HfNi3Si2 in C2/m, (11-3) surface / DFT-r2SCAN / r2SCAN molecular adsorption energy of H₂S -0.98 eV
Pd₄Ge (palladium germanide) in P1̄, (11̄1) facet / DFT-r2SCAN / r2SCAN molecular adsorption energy of H₂S -0.78 eV
L12 YPd3 in Pm-3m, (111) surface / DFT-r2SCAN / r2SCAN molecular adsorption energy of H₂S -0.78 eV
Pd5TlAs in P4/mmm, (112) surface / DFT-r2SCAN / r2SCAN molecular adsorption energy of H₂S -0.87 eV
La₂Pd₄GaGe₃ (lanthanum palladium gallium germanide) in P4mm, (103) facet / DFT-r2SCAN / r2SCAN molecular adsorption energy of H₂S -0.62 eV
intermetallic DyPdPb(112̄1) in P6̄2m / DFT-r2SCAN / r2SCAN molecular adsorption energy of H₂S -0.68 eV
Ca₃Pd₂Zn₂As₄ (calcium palladium zinc arsenide) in P3̄m1, (0001) facet / DFT-r2SCAN / r2SCAN molecular adsorption energy of H₂S -0.38 eV
Tm3Pd4Ge4 in Immm, (121) surface / DFT-r2SCAN / r2SCAN molecular adsorption energy of H₂S -0.76 eV
LuPd₂Ge (lutetium palladium germanide) in Pnma, (101) facet / DFT-r2SCAN / r2SCAN molecular adsorption energy of H₂S -0.93 eV
intermetallic Ce₂PdGa₇(112) in P4mm / DFT-r2SCAN / r2SCAN molecular adsorption energy of H₂S -0.64 eV
BaThPd2P2 in P-3m1, (0001) surface / DFT-r2SCAN / r2SCAN molecular adsorption energy of H₂S -0.80 eV
intermetallic NiRuGa₂(111) in P4/mmm / DFT-r2SCAN / r2SCAN molecular adsorption energy of H₂S -0.86 eV
intermetallic DyPdTl(112̄1) in P6̄2m / DFT-r2SCAN / r2SCAN molecular adsorption energy of H₂S -0.70 eV
La₂Pt₄AlSi₃ (lanthanum platinum aluminum silicide) in P4̄m2, (100) facet / DFT-r2SCAN / r2SCAN molecular adsorption energy of H₂S -0.81 eV
Ni₂₀Zn₃B₆ (nickel zinc boride) in Fm3̄m, (111) facet / DFT-r2SCAN / r2SCAN molecular adsorption energy of H₂S -1.21 eV
Ce4Pd3Bi8 in P-4m2, (001) surface / DFT-r2SCAN / r2SCAN molecular adsorption energy of H₂S -0.54 eV
intermetallic SrPd₂Ga₃(100) in Cmcm / DFT-r2SCAN / r2SCAN molecular adsorption energy of H₂S -0.57 eV
Ca₃Pd₇B₂ (calcium palladium boride) in R3̄m, (0001) facet / DFT-r2SCAN / r2SCAN molecular adsorption energy of H₂S -0.85 eV
intermetallic Fe₅Pt₄(109) in I4/mmm / DFT-r2SCAN / r2SCAN molecular adsorption energy of H₂S -0.63 eV
Ni₂B (nickel boride) in I4/mcm, (001) facet / DFT-r2SCAN / r2SCAN molecular adsorption energy of H₂S -0.59 eV
intermetallic Pd₄ZnIn₃(110) in P4/mmm / DFT-r2SCAN / r2SCAN molecular adsorption energy of H₂S -0.32 eV
Pt₇SnSi₂ (platinum tin silicide) in I4/mmm, (001) facet / DFT-r2SCAN / r2SCAN molecular adsorption energy of H₂S -0.94 eV
WMoNiP3 in C2/m, (100) surface / DFT-r2SCAN / r2SCAN molecular adsorption energy of H₂S -1.14 eV